First-principles data

DFT (PBEsol) gives a neutral aluminum vacancy (site 4 of 4) in Al4AsSb3 (Cm) (vs. pure elements, 32 atoms/cell) a formation enthalpy of 2.4 eV.